Simulation summary

With r2SCAN meta-GGA, we obtain for Ag2MgSiS4 (Pmn21) an E_f of -0.79 eV atom⁻¹. With HSE06 hybrid DFT, we obtain for Sr2AsCl (R-3m, No. 166) an E_f of -1.83 eV atom⁻¹. With r2SCAN+D3(BJ), we obtain for WMo2S2Te4 (P3m1, No. 156) an E_f of -0.44 eV atom⁻¹. With r2SCAN meta-GGA, we obtain for CsLiOsO4 (I-4, No. 82) an E_f of -1.47 eV atom⁻¹. With MS2, we obtain for Cu2Al2SeTe3 (C2, No. 5) (remark: doubtful: it includes the strain energy of another functional's geometry) an E_f of -0.41 eV atom⁻¹. Calculations on In4Hf2SiO12 (P1, No. 1) with SCAN (remark: doubtful: it includes the strain energy of another functional's geometry) yield an E_f of -2.59 eV atom⁻¹. With DFT-LDA, we obtain for CaCoSb2 (P4/nmm, No. 129) an E_f of -0.53 eV atom⁻¹. With r2SCAN meta-GGA, we obtain for Co7Ni2Cu (P3m1, No. 156) (remark: doubtful: it includes the strain energy of another functional's geometry) an E_f of 0.01 eV atom⁻¹. Calculations on Ga7AlAs2Sb6 (Pm, No. 6) with WC (remark: doubtful: it includes the strain energy of another functional's geometry) yield an E_f of -0.16 eV atom⁻¹. Calculations on Pt5Sn2 (P4/mmm, No. 123) with SCAN (remark: doubtful: it includes the strain energy of another functional's geometry) yield an E_f of -0.40 eV atom⁻¹. Calculations on RuCoIr6 (P4/mmm, No. 123) with DFT (PBEsol) yield an E_f of -0.01 eV atom⁻¹. Calculations on Pu2Pt2Sn (P4/mbm, No. 127) with PET-OMat-S (machine-learned potential) yield an E_f of -0.87 eV atom⁻¹. Calculations on Ta5Mo3N8 (Amm2, No. 38) with r2SCAN+SOC yield an E_f of -0.88 eV atom⁻¹. Calculations on Sc4RuPd2Zn (R-3m, No. 166) with HSE06 hybrid DFT yield an E_f of -0.83 eV atom⁻¹. Calculations on Cd2ZnS2Se (Cmc21, No. 36) with DFT-LDA (remark: doubtful: it includes the strain energy of another functional's geometry) yield an E_f of -0.65 eV atom⁻¹. With MACE-MPA-0 (machine-learned potential), we obtain for CuPTe3 (Cmc21, No. 36) an E_f of 0.09 eV atom⁻¹.